Computed values

Within r²SCAN+rVV10, RuTi₂Hf₂ (R-3m) is found to have a ΔEf of -0.40 eV/atom. Au₂MgSiSe₄ (I-42m) was studied in HSE06 hybrid DFT, where its ΔEf equals -0.47 eV/atom. Within DFT (PBEsol), KCd2InSe4 (I-42m) (remark: doubtful: it relaxed to a cell whose proportions differ from the given one's by over 8%) is found to have a ΔEf of -0.64 eV/atom. Within DFT-LDA, AuMgNaF₆ (P312) is found to have a ΔEf of -2.32 eV/atom. Within DFT (PBEsol), GaCdZr₆ (Pm-3) is found to have a ΔEf of -0.24 eV/atom. Within MS-B86bl, ordered Hg₀.₅Zn₀.₅Se (I-42d) (remark: doubtful: it includes the strain energy of another functional's geometry) is found to have a ΔEf of -0.40 eV/atom. Within HSE06 hybrid DFT, PtRh₂LuB (P4/mmm) is found to have a ΔEf of -1.07 eV/atom. NbZr (Fd-3m) was studied in MACE-MPA-0 (machine-learned potential), where its ΔEf equals 0.10 eV/atom.